Task: estimate the r²SCAN result for CaPb2PuO6 (P21/c).
Answer: mh* (15° from a*) 2.3 m0, b-axis hole effective mass 6.9 m0 and valence-band hole effective mass at an angle of 15° to c 16 m0

Task: estimate the r²SCAN result for WO₃ (tungsten trioxide) (P6₃cm).
Answer: mh (∥ ab) 3.0 m0 and hole effective mass along c 1.2 m0

Q: What does r²SCAN give for Ba₂(CN₂)F₂ (P3̄m1)?
A: The mh (∥ ab) is 17 m0 and the hole effective mass along c is 33 m0.

Task: estimate the r²SCAN+rVV10 result for CH₄LiO₃P (P2₁/c).
Answer: b-axis hole effective mass 2.3 m0 and hole effective mass along c 6.5 m0

Q: What does r²SCAN+rVV10 give for BaAg2SiSe2S2 (C2)?
A: The valence-band hole effective mass at an angle of 3° to c is 0.34 m0, the b-axis hole effective mass is 0.40 m0 and the mh* (3° from a*) is 0.61 m0.

Q: What does r²SCAN give for CsCOF₃ (cesium trifluoromethoxide) (P2₁/c)?
A: The b-axis hole effective mass is 32 m0 and the hole mass 3° off the a-axis is 37 m0.

Q: What does r²SCAN give for TaTeO₅ (P1)?
A: The hole mass 24° off [11̄1̄] is 1.1 m0, the hole mass 8° off [111̄] is 4.1 m0 and the hole mass 23° off the a-axis is 9.4 m0.

Task: estimate the r²SCAN+rVV10 result for PtICl₃ (C2/m).
Answer: valence-band hole effective mass at an angle of 5° to c 0.92 m0, mh* (5° from a*) 2.5 m0 and b-axis hole effective mass 3.1 m0

Task: estimate the r²SCAN+rVV10 result for C₁₁H₁₂Br₂N₂Pd (P1̄).
Answer: hole mass 4° off [11̄1] 7.7 m0 and hole mass 20° off the a-axis 49 m0

Q: What does r²SCAN+rVV10 give for Bi3SCl7 (P3m1)?
A: The mh (∥ ab) is 3.3 m0 and the hole effective mass along c is 36 m0.

Q: What does r²SCAN give for CsNpF₈ (P4/nmm)?
A: The mh (∥ ab) is 18 m0 and the hole effective mass along c is 35 m0.

Task: estimate the r²SCAN+rVV10 result for CaSb₂Te₄ (R3̄m).
Answer: mh (∥ ab) 0.35 m0 and hole effective mass along c 0.75 m0

Q: What does r²SCAN give for Li2SrSbH (Cmcm)?
A: The hole effective mass along c is 0.20 m0, the mh* along a is 0.30 m0 and the b-axis hole effective mass is 5.4 m0.

Q: What does r²SCAN give for Rb2RhF6 (P-3m1)?
A: The mh (∥ ab) is 13 m0.

Task: estimate the r²SCAN result for Tl₃CuCd₂F₉ (C2/m).
Answer: hole mass 10° off the a-axis 2.1 m0, b-axis hole effective mass 9.1 m0 and hole effective mass at 10° from the normal to the ab plane 12 m0

Q: What does r²SCAN+rVV10 give for Na₂ErScTe₄ (P2/m)?
A: The mh* along a is 0.32 m0, the b-axis hole effective mass is 0.36 m0 and the effective mass of holes along c* is 2.8 m0.